Simulation summary

crystal & space group & theory & computed band gap [eV] \\
\hline
Sr3Al2PuO9 & P-3m1 & hybrid DFT (HSE06) & 2.13 \\